DFT results

Task: estimate the r2SCAN+rVV10 result for (Ta2O5)0.695(SiO2)0.305 glass (remark: a learned potential made the glass; this method failed its lab check; its conductivities tend to be low).
Answer: Allen-Feldman thermal conductivity at 300 K 0.629 W/(m K) and thermal diffusivity at 300 K 0.308 mm²/s

Q: What does r2SCAN+rVV10 give for P13Te76Se11 glass (remark: a learned potential made the glass; this method failed its lab check; its conductivities tend to be low)?
A: The Allen-Feldman thermal conductivity at 300 K is 0.138 W/(m K) and the thermal diffusivity at 300 K is 0.117 mm²/s.